Computed values

CaTiNbIr2 (I-4m2), neutral Ca vacancy, 25-atom cell, from the pure elements; r²SCAN; formation energy: 3.6 eV
tetragonal Ir₃TiLa₂Si₄ (No. 115), neutral H at an interstitial site, 30-atom cell, chemical potentials of the pure elements; r2SCAN+SOC (remark: doubtful: it includes the strain energy of another functional's geometry); formation energy: 0.1 eV
FeCo2Pt (P4mm), neutral C interstitial, 32-atom cell, from the pure elements; r²SCAN (remark: doubtful: it includes the strain energy of another functional's geometry); formation energy: 1.7 eV
hexagonal Pb₃Zr₅Sb (No. 193), neutral Zr on the Pb site, 36-atom cell, chemical potentials of the pure elements; GGA-PBEsol; formation energy: 1.8 eV
tetragonal InCu₂Ni (No. 123), neutral Cu on the Ni site, 32-atom cell, chemical potentials of the pure elements; GGA-PBEsol; formation energy: 0.3 eV
tetragonal Zn₄S₂SeTe (No. 115), neutral Se on the Te site, 32-atom cell, chemical potentials of the pure elements; HSE; formation energy: -0.7 eV
orthorhombic GaIn₇P₄As₄ (No. 25), neutral vacant In site (site 2 of 4), 32-atom cell, chemical potentials of the pure elements; DFT-LDA (remark: doubtful: it includes the strain energy of another functional's geometry); formation energy: 3.6 eV
tetragonal Zn₄Cu₃Ru (No. 123), neutral Ru on the Zn site, 32-atom cell, chemical potentials of the pure elements; AM05 (remark: doubtful: it includes the strain energy of another functional's geometry); formation energy: 1.1 eV
orthorhombic Ni₅PdPtFe (No. 47), neutral vacant Ni site (next to 2 Fe, 8 Ni and 2 Pt), 32-atom cell, chemical potentials of the pure elements; PET-OMat-S (machine-learned potential); formation energy: 1.7 eV
monoclinic Sn₂K₂S₅ (No. 15), neutral vacant S site (site 3 of 3), 36-atom cell, chemical potentials of the pure elements; GGA-PBEsol; formation energy: 1.2 eV
orthorhombic VCa₂N₃ (No. 36), neutral native N interstitial, 36-atom cell, chemical potentials of the pure elements; r2SCAN+rVV10 (remark: doubtful: it includes the strain energy of another functional's geometry); formation energy: 1.6 eV
tetragonal Ni₄YSb₂ (No. 136), neutral vacant Sb site, 28-atom cell, chemical potentials of the pure elements; GGA-PBEsol; formation energy: 2.3 eV
VSe2, neutral V-on-Se antisite in a sheet, 36-atom cell, V-rich; optPBE-vdW (remark: doubtful: it includes the strain energy of another functional's geometry); formation energy: 2.0 eV
CsNi2F6 (I41/amd), neutral F vacancy, 36-atom cell, from the pure elements; r2SCAN+rVV10 (remark: doubtful: it includes the strain energy of another functional's geometry); formation energy: 2.9 eV
monoclinic ReMoS₃Se (No. 8), neutral vacant S site (site 3 of 6), 24-atom cell, chemical potentials of the pure elements; PET-MAD-S 1.6 (machine-learned potential) (remark: doubtful: it includes the strain energy of another functional's geometry); formation energy: 1.9 eV
orthorhombic Ti₂Si₃ (No. 69), neutral H at an interstitial site, 30-site supercell, μ_Si at the Si-rich limit; DFT-LDA (remark: doubtful: it includes the strain energy of another functional's geometry); formation energy: 0.1 eV
trigonal Mo₃TiZr₂N₆ (No. 149), neutral Zr on the Mo site (site 3 of 3), 36-atom cell, chemical potentials of the pure elements; PET-OMat-S (machine-learned potential); formation energy: -1.3 eV
tetragonal AlMo₂W (No. 131), neutral Mo on the Al site, 32-atom cell, chemical potentials of the pure elements; GGA-PBEsol; formation energy: 1.7 eV
orthorhombic AgMgCsS₂ (No. 67), neutral vacant Mg site, 30-atom cell, chemical potentials of the pure elements; MACE-MPA-0 (machine-learned potential); formation energy: 3.2 eV
Sc2TiPt9 (P4/mmm), neutral Pt vacancy (site 2 of 4), 24-atom cell, from the pure elements; r²SCAN; formation energy: 1.8 eV
Y3Sc2InN6 (P4mm), neutral Sc-on-Y antisite (site 1 of 3), 48-atom cell, from the pure elements; HSE (remark: doubtful: it includes the strain energy of another functional's geometry); formation energy: -0.3 eV
cubic Al₄HfSc (No. 216), neutral vacant Hf site, 48-atom cell, chemical potentials of the pure elements; r2SCAN+SOC (remark: doubtful: it includes the strain energy of another functional's geometry); formation energy: 2.6 eV
orthorhombic Ga₂In₂P₃As (No. 38), neutral P on the In site, 32-atom cell, chemical potentials of the pure elements; HSE (remark: doubtful: it includes the strain energy of another functional's geometry); formation energy: 2.7 eV
Ga6AlSb7 (R3), neutral Sb vacancy (site 3 of 3), 28-atom cell, from the pure elements; HSE (remark: doubtful: it includes the strain energy of another functional's geometry); formation energy: 3.8 eV